Task: estimate the r2SCAN and r2SCAN+rVV10 result for orthorhombic calcium magnesium antimonide Ca2MgSb2 (Cmc21) (remark: signs depend on the cell's orientation).
Answer: ions' part of the Pockels coefficient (r23) 1.70 pm/V, ions' part of the Pockels coefficient (r33) 1.54 pm/V, ions' part of the Pockels coefficient (r51) -0.29 pm/V, ions' part of the Pockels coefficient (r42) 0.29 pm/V and ions' part of the Pockels coefficient (r13) 1.47 pm/V

Q: What does r²SCAN give for ZnO (F-43m) (remark: signs depend on the cell's orientation)?
A: The ions' part of the Pockels coefficient (r41) is -0.38 pm/V.

Task: estimate the r²SCAN result for Ba5(BO3)3Br (C2221) (remark: signs depend on the cell's orientation).
Answer: ions' part of the Pockels coefficient (r52) 0.22 pm/V, ions' part of the Pockels coefficient (r41) 0.25 pm/V and ions' part of the Pockels coefficient (r63) 0.32 pm/V

Task: estimate the r²SCAN result for rhombohedral silver tantalum tungsten oxide AgTaWO6 (R3) (remark: signs depend on the cell's orientation).
Answer: ions' part of the Pockels coefficient (r33) 37.1 pm/V, ions' part of the Pockels coefficient (r51) 33.1 pm/V, ions' part of the Pockels coefficient (r13) 18.8 pm/V, ions' part of the Pockels coefficient (r22) 18.9 pm/V, ions' part of the Pockels coefficient (r11) 11.5 pm/V and ions' part of the Pockels coefficient (r41) 6.14 pm/V

Task: estimate the r2SCAN and r2SCAN+rVV10 result for tetragonal Ga2SiTe (I-42d) (remark: signs depend on the cell's orientation).
Answer: ions' part of the Pockels coefficient (r41) -0.25 pm/V and ions' part of the Pockels coefficient (r63) -0.18 pm/V

Task: estimate the r²SCAN result for wurtz-stannite Li2CdGeO4 (remark: signs depend on the cell's orientation).
Answer: ions' part of the Pockels coefficient (r33) -0.98 pm/V, ions' part of the Pockels coefficient (r23) 0.83 pm/V, ions' part of the Pockels coefficient (r13) 0.70 pm/V, ions' part of the Pockels coefficient (r42) 0.34 pm/V and ions' part of the Pockels coefficient (r51) 0.21 pm/V

Task: estimate the r²SCAN result for rhombohedral ordered Ba1.5Sr0.5MgTeO6 (R3m) (remark: signs depend on the cell's orientation).
Answer: ions' part of the Pockels coefficient (r22) 0.45 pm/V, ions' part of the Pockels coefficient (r33) -0.45 pm/V, ions' part of the Pockels coefficient (r51) 0.34 pm/V and ions' part of the Pockels coefficient (r13) 0.28 pm/V

Q: What does r2SCAN and r2SCAN+rVV10 give for orthorhombic strontium calcium phosphide Sr2CaP2 (Cmc21) (remark: signs depend on the cell's orientation)?
A: The ions' part of the Pockels coefficient (r23) is 1.59 pm/V, the ions' part of the Pockels coefficient (r13) is 1.14 pm/V, the ions' part of the Pockels coefficient (r42) is 0.59 pm/V, the ions' part of the Pockels coefficient (r33) is -0.56 pm/V and the ions' part of the Pockels coefficient (r51) is 0.40 pm/V.